DFT results

Formula & Symmetry & System & Method & Remark & E_surf [J/m^2] \\
\hline
B20 SiTc & - & (211) facet & DFT (r2SCAN) & - & 2.65 \\
VW & Cmmm, no. 65 & (110) facet & DFT (r2SCAN) & - & 3.49 \\
Al6Mg4O12Te & I-43m, no. 217 & (321) facet & DFT (r2SCAN) & may be polar & 1.63 \\
C36 Laves phase MgNi2 & - & (10-13) facet & DFT (r2SCAN) & - & 1.85 \\
Hf3PSe3 & I4_132, no. 214 & (100) facet & r2SCAN+rVV10 & - & 0.84 \\
Hf2IrN2 & I4/mmm, no. 139 & (001) facet & DFT-PBEsol & - & 1.69 \\
BiIn2Te3 & Immm, no. 71 & (105) facet & RPBE & - & 0.07 \\
SmMn2Si2 & I4/mmm & (001) surface & DFT (r2SCAN) & - & 1.67 \\